Compound, Symmetry, System, Method, Remark, Lowest plasmon energy (best-conducting or mean polarization) [eV]
InBi, P4/nmm, -, "r2SCAN, for the best-conducting or the mean polarisation", above a zero of ε1 at 0.53 eV that is too damped to count, 11.52
Cu3S8, R-3, -, "r2SCAN, for the best-conducting or the mean polarisation", -, 2.07
BaCdSb2, I4/mmm, -, "r2SCAN, for the best-conducting or the mean polarisation", -, 1.58
CaAuGa, Pnma, -, "r2SCAN, for the best-conducting or the mean polarisation", above a zero of ε1 at 1.95 eV that is too damped to count, 12.42
lutetium disilicide, P6/mmm, -, "r2SCAN, for the best-conducting or the mean polarisation", -, 16.90
AcSn4, Cmmm, -, "r2SCAN, for the best-conducting or the mean polarisation", -, 13.39
CaIn2Te, P4/mmm, "wavelength: 633, thickness: 10", "PBEsol, for the best-conducting or the mean polarisation", -, 12.29
MgPdZnGe, F-43m, -, "r2SCAN, for the best-conducting or the mean polarisation", -, 12.83
BaCu2Ga, P63/mmc, -, "r2SCAN+rVV10, for the best-conducting or the mean polarisation", -, 3.09
cobalt distannide, Fm-3m, -, "r2SCAN, for the best-conducting or the mean polarisation", -, 15.50
AgBrCl, P-1, "wavelength: 633, thickness: 10", "r2SCAN, for the best-conducting or the mean polarisation", -, 3.30
Li3MgF2, R-3m, -, "r2SCAN+rVV10, for the best-conducting or the mean polarisation", -, 5.69
YTe2S, Cmcm, -, "r2SCAN+rVV10, for the best-conducting or the mean polarisation", -, 17.17
Sr2Cd2Zn, Immm, -, "r2SCAN, for the best-conducting or the mean polarisation", above a zero of ε1 at 2.56 eV that is too damped to count, 8.79
NiPdSb2, P-3m1, -, "r2SCAN, for the best-conducting or the mean polarisation", -, 16.61
Ti6C3O4, C2/m, "wavelength: 633, thickness: 10", "r2SCAN+rVV10, for the best-conducting or the mean polarisation", -, 12.13
Li2Mg2HgCd5, R-3m, -, "r2SCAN, for the best-conducting or the mean polarisation", -, 8.63
Mg2Pd2Sn, R-3m, -, "r2SCAN, for the best-conducting or the mean polarisation", above a zero of ε1 at 2.26 eV that is too damped to count, 13.76
Mg3Pd3SnSb2, P3m1, "wavelength: 633, thickness: 10", "PBEsol, for the best-conducting or the mean polarisation", -, 2.17
cubic perovskite BaNbO3, Pm-3m, "wavelength: 633, thickness: 10", "PBEsol, for the best-conducting or the mean polarisation", -, 2.04
Y4HgTe3, Pm-3m, -, "r2SCAN+rVV10, for the best-conducting or the mean polarisation", -, 15.59
Sr3Bi4I2, I4/mmm, -, "r2SCAN, for the best-conducting or the mean polarisation", -, 13.40
HfRe, Fd-3m, -, "r2SCAN, for the best-conducting or the mean polarisation", -, 14.95
NaCaBe4As4, Cmmm, -, "r2SCAN+rVV10, for the best-conducting or the mean polarisation", -, 1.81